IrNi12Ga3 (space group P4/mmm) | MS-PBEl | DOS within ~0.4 eV of EF: 0.821 states/eV per atom | DOS spin polarization near EF: -29.50 % | max. atomic spin moment ms: 0.568 μB
rhombohedral CaY3Al8 (space group R3m), biaxially strained by -2% in the (0001) plane | TASK | DOS within ~0.4 eV of EF: 0.446 states/eV per atom
monoclinic AgPAsN (space group C2) | r2SCAN meta-GGA | DOS within ~0.4 eV of EF: 0.049 states/eV per atom
tetragonal MnFe2PtPd2 (space group P4mm), with the lattice vectors of MnFe2PtNi2 | r2SCAN meta-GGA | DOS within ~0.4 eV of EF: 0.575 states/eV per atom | max. atomic spin moment ms: 3.925 μB
Nb4W2Si3Ge (space group Cm) | r2SCAN+SOC | DOS within ~0.4 eV of EF: 0.552 states/eV per atom
trigonal Ti3VSe3Te5 (space group P3m1) | rev-vdW-DF2 | DOS within ~0.4 eV of EF: 0.658 states/eV per atom | DOS spin polarization near EF: -3.56 % | max. atomic spin moment ms: 0.849 μB
orthorhombic Hf3Pt5 (space group Pbam) | BLYP (remark: doubtful: the average over energy may be far from the value at the Fermi level itself, and can even change the other way) | DOS within ~0.4 eV of EF: 0.531 states/eV per atom
Ge4Si5C3 (space group P3m1), +0.8% biaxial strain in the (0001) plane | DFT (PBEsol) | DOS within ~0.4 eV of EF: 0.148 states/eV per atom | E_strain: 1.001 meV atom⁻¹ | mean in-plane stress (negative in compression): 1.440 GPa
monoclinic SbTeSe4 (space group C2/m), C2/m site ordering | OFR2 | DOS within ~0.4 eV of EF: 0.377 states/eV per atom
tetragonal CrIr2Ni9 (space group P4/mmm) | optB88-vdW | DOS within ~0.4 eV of EF: 1.682 states/eV per atom | DOS spin polarization near EF: 13.58 % | max. atomic spin moment ms: 2.267 μB
orthorhombic Mn3Co2PtNi2 (space group Fmm2), biaxially strained by +1.2% in the (001) plane | r2SCAN meta-GGA (remark: doubtful: it relaxed to a cell whose proportions differ from the given one's by over 8%) | DOS within ~0.4 eV of EF: 0.634 states/eV per atom | max. atomic spin moment ms: 3.839 μB | E_strain: 2.583 meV atom⁻¹ | mean in-plane stress (negative in compression): 2.603 GPa
tetragonal La12Pb3Al (space group P4/mmm) | r2SCAN meta-GGA | DOS within ~0.4 eV of EF: 1.179 states/eV per atom
rhombohedral NbP6O12 (space group R-3), biaxially strained by -1.2% in the (0001) plane | r2SCAN-L | DOS within ~0.4 eV of EF: 0.269 states/eV per atom
Ba3Bi2O7 (space group I4/mmm) | r2SCAN meta-GGA | DOS within ~0.4 eV of EF: 0.130 states/eV per atom
cubic ScCu2Zn (space group Pm-3m) | DFT-LDA | DOS within ~0.4 eV of EF: 0.601 states/eV per atom
tetragonal Co9B2Ge4 (space group I-42m), +1.5% uniaxial strain parallel to [001] | r2SCAN meta-GGA | DOS within ~0.4 eV of EF: 0.611 states/eV per atom | DOS spin polarization near EF: -31.14 % | max. atomic spin moment ms: 0.934 μB | E_strain: 1.807 meV atom⁻¹ | stress along the uniaxial loading direction (positive for tension): 3.325 GPa